Simulation summary

Formula; Case; Functional; Remark; Result
InGaZnO4 (amorphous, low density, 4.75 g/cm³); O atom (bonded to 2 In and 1 Ga at 1.83 to 2.25 Å), quenched, defect-free, sample ID 5; r2SCAN; "such values missed their lab check; a learned potential made the glass"; "C_Q (e²qQ/h) of ¹⁷O -3.63 MHz; asymmetry parameter η of the electric field gradient tensor 0.85"
amorphous InGaO_x (In/Ga = 1/1); O atom (bonded to 1 In and 2 Ga at 1.81 to 2.12 Å) (the lower in coupling of 2 such), quenched, defect-free, sample ID 4; LAK on r2SCAN geometries; "such values missed their lab check; a learned potential made the glass"; C_Q (e²qQ/h) of ¹⁷O 3.66 MHz
a-InGaZnO (In:Ga:Zn = 2:1:1); O atom (bonded to 1 In, 1 Ga and 1 Zn at 1.84 to 2.06 Å), quenched, defect-free, sample ID 7; r2SCAN; "such values missed their lab check; a learned potential made the glass"; "C_Q (e²qQ/h) of ¹⁷O 6.09 MHz; asymmetry parameter η of the electric field gradient tensor 0.21"
a-InGaZnO (In:Ga:Zn = 4:2:3); "O atom (bonded to 2 In and 2 Ga; 2.94 Å from the defect) at an O vacancy holding two H (charge 0; as two H on metals; the missing O was bonded to 3 In and 1 Zn; nearest metals Zn at 2.1 Å, In at 2.2 Å, In at 2.3 Å, In at 2.5 Å and Zn at 3.1 Å)"; HSE06 on r2SCAN geometries; "such values missed their lab check; a learned potential made the glass"; C_Q (e²qQ/h) of ¹⁷O 3.85 MHz
a-InGaZnO (In:Ga:Zn = 1:3:2); "O atom (bonded to 3 Ga; 3.81 Å from the defect) at an O vacancy (charge +2; the missing O was bonded to 1 Ga and 2 Zn; nearest metals Zn at 2.4 Å, Zn at 2.6 Å, Ga at 2.8 Å, Ga at 3.4 Å and Ga at 3.4 Å)"; HSE06 on r2SCAN geometries; "such values missed their lab check; a learned potential made the glass"; C_Q (e²qQ/h) of ¹⁷O 5.84 MHz
a-InGaZnO (In:Ga:Zn = 4:1:1); "O atom (bonded to 3 In; 3.10 Å from the defect) at an O vacancy (charge 0; the missing O was bonded to 3 In; nearest metals In at 1.5 Å, In at 1.9 Å, In at 2.9 Å, In at 3.5 Å and In at 3.7 Å)"; HSE06 on r2SCAN geometries; "such values missed their lab check; a learned potential made the glass; the structure isn't a minimum in HSE06"; C_Q (e²qQ/h) of ¹⁷O 4.99 MHz
a-InGaZnO (In:Ga:Zn = 2:2:1); O atom (bonded to 3 In and 1 Zn at 1.96 to 2.19 Å), quenched, defect-free, sample ID 3; LAK on r2SCAN geometries; "such values missed their lab check; a learned potential made the glass"; C_Q (e²qQ/h) of ¹⁷O 2.43 MHz
amorphous InGaO_x (In/Ga = 3/1); "O atom (bonded to 3 In; 2.87 Å from the defect) at an O vacancy holding two H (charge 0; as two H on metals; the missing O was bonded to 1 In and 2 Ga; nearest metals Ga at 1.8 Å, In at 2.2 Å, Ga at 2.5 Å, Ga at 2.9 Å and Ga at 3.5 Å)"; LAK on r2SCAN geometries; "such values missed their lab check; a learned potential made the glass"; C_Q (e²qQ/h) of ¹⁷O 4.47 MHz
amorphous In-Ga-Zn oxide (In:Ga:Zn = 3:1:2); "O atom (bonded to 4 In; 3.10 Å from the defect) at an O vacancy holding one H (charge -1; as H on metal; the missing O was bonded to 3 In and 1 Zn; nearest metals In at 1.7 Å, In at 2.1 Å, In at 2.5 Å, In at 2.7 Å and Zn at 3.7 Å)"; r2SCAN; "such values missed their lab check; a learned potential made the glass; it may ionize in a larger cell; metals trap two of the electrons, and in HSE06 such forms are almost never as stable as charge +1"; "C_Q (e²qQ/h) of ¹⁷O -1.52 MHz; asymmetry parameter η of the electric field gradient tensor 0.32"
non-crystalline In2O3; "O atom (bonded to 4 In; 3.02 Å from the defect) at an O vacancy holding two H (charge 0; as two H on metals; the missing O was bonded to 4 In; nearest metals In at 2.1 Å, In at 2.4 Å, In at 2.7 Å, In at 2.8 Å and In at 3.5 Å)"; r2SCAN; "such values missed their lab check; a learned potential made the glass; includes a lasting rearrangement of the glass"; "C_Q (e²qQ/h) of ¹⁷O 1.75 MHz; asymmetry parameter η of the electric field gradient tensor 0.75"
a-InGaZnO (In:Ga:Zn = 3:1:1); "O atom (neighbours Ga at 1.86 Å (which has 4 O), Zn at 1.96 Å (3 O), Zn at 2.08 Å (4 O), In at 2.16 Å (5 O); 2.44 Å from the defect) at an O vacancy holding two H (charge 0; as two H on metals; the missing O was bonded to 2 In and 2 Zn; nearest metals Zn at 1.9 Å, In at 2.2 Å, Zn at 2.5 Å, In at 2.5 Å and Zn at 3.0 Å)"; LAK on r2SCAN geometries; "such values missed their lab check; a learned potential made the glass"; "C_Q (e²qQ/h) of ¹⁷O 2.62 MHz; asymmetry parameter η of the electric field gradient tensor 0.18"
non-crystalline Ga2O3; "O atom (of a hydroxyl; neighbours Ga at 2.00 Å (which has 6 O), Ga at 2.00 Å (5 O), Ga at 2.32 Å (5 O); H at 1.006 Å; 1.01 Å from the defect) at interstitial H (charge +1; as a hydroxyl; nearest metals Ga at 2.4 Å, Ga at 2.5 Å, Ga at 2.6 Å, Ga at 2.6 Å and Ga at 2.7 Å)"; LAK on r2SCAN geometries; "such values missed their lab check; a learned potential made the glass"; "C_Q (e²qQ/h) of ¹⁷O -3.43 MHz; asymmetry parameter η of the electric field gradient tensor 0.30"
a-InGaZnO (In:Ga:Zn = 1:3:6); O atom (bonded to 2 Ga and 2 Zn at 1.88 to 2.10 Å), quenched, defect-free, sample ID 2; HSE06 on r2SCAN geometries; "such values missed their lab check; a learned potential made the glass"; C_Q (e²qQ/h) of ¹⁷O 2.93 MHz
amorphous In-Ga-Zn oxide (In:Ga:Zn = 1:2:1); "O atom (bonded to 1 In and 3 Ga; to 1 In and 2 Ga without the defect; 2.52 Å from the defect) at an O vacancy holding two H (charge 0; as two H on metals; the missing O was bonded to 1 Ga and 3 Zn; nearest metals Zn at 1.7 Å, Zn at 1.9 Å, Zn at 1.9 Å, Ga at 2.4 Å and In at 3.5 Å)"; LAK on r2SCAN geometries; "such values missed their lab check; a learned potential made the glass; includes a lasting rearrangement of the glass"; C_Q (e²qQ/h) of ¹⁷O 3.29 MHz
a-InGaZnO (In:Ga:Zn = 3:2:1); "O atom (bonded to 1 In, 1 Ga and 1 Zn; 3.29 Å from the defect) at an O vacancy holding one H (charge -1; as H on metal; the missing O was bonded to 3 In and 1 Ga; nearest metals Ga at 1.6 Å, In at 1.7 Å, In at 2.3 Å, In at 2.5 Å and Ga at 3.7 Å)"; HSE06 on r2SCAN geometries; "such values missed their lab check; a learned potential made the glass; it may ionize in a larger cell; metals trap two of the electrons, and in HSE06 such forms are almost never as stable as charge +1"; C_Q (e²qQ/h) of ¹⁷O 5.08 MHz
a-InGaZnO (In:Ga:Zn = 5:1:6); "O atom (bonded to 3 In and 1 Zn; to 3 In without the defect; 2.60 Å from the defect) at interstitial H (charge -1; as H on metal; nearest metals In at 1.9 Å, In at 2.0 Å, In at 2.2 Å, Zn at 2.9 Å and In at 3.5 Å)"; r2SCAN; "such values missed their lab check; a learned potential made the glass; usually not the lowest form at this charge; includes a lasting rearrangement of the glass"; "C_Q (e²qQ/h) of ¹⁷O 1.70 MHz; asymmetry parameter η of the electric field gradient tensor 0.44"
amorphous InZnO_x (In/Zn = 5/1); "O atom (bonded to 3 In and 1 Zn; 3.48 Å from the defect) at interstitial H (charge -1; as H on metal; nearest metals Zn at 1.6 Å, In at 1.9 Å, In at 2.9 Å, Zn at 3.1 Å and In at 3.5 Å)"; LAK on r2SCAN geometries; "such values missed their lab check; a learned potential made the glass; usually not the lowest form at this charge"; C_Q (e²qQ/h) of ¹⁷O -2.94 MHz
amorphous In-Ga-Zn oxide (In:Ga:Zn = 5:1:3); "O atom (bonded to 3 In; 2.77 Å from the defect) at an O vacancy holding two H (charge +2; as one H on metal and a hydroxyl; the missing O was bonded to 3 In and 1 Zn; nearest metals In at 2.0 Å, In at 2.5 Å, In at 2.6 Å, Zn at 2.6 Å and In at 3.6 Å)"; LAK on r2SCAN geometries; "such values missed their lab check; a learned potential made the glass"; C_Q (e²qQ/h) of ¹⁷O 5.72 MHz
amorphous InZnO_x (In/Zn = 1/3); "O atom (bonded to 3 In and 1 Zn; 3.59 Å from the defect) at an O vacancy holding one H (charge +1; as H on metal; the missing O was bonded to 1 In and 3 Zn; nearest metals Zn at 1.9 Å, Zn at 2.0 Å, In at 2.3 Å, Zn at 2.4 Å and Zn at 3.1 Å)"; HSE06 on r2SCAN geometries; "such values missed their lab check; a learned potential made the glass"; C_Q (e²qQ/h) of ¹⁷O -1.23 MHz
amorphous In-Ga oxide (In:Ga = 1:2); O atom (bonded to 2 In and 1 Ga at 1.87 to 2.16 Å), defect-free, quenched sample 1; r2SCAN; "such values missed their lab check; a learned potential made the glass"; "C_Q (e²qQ/h) of ¹⁷O 5.69 MHz; asymmetry parameter η of the electric field gradient tensor 0.34"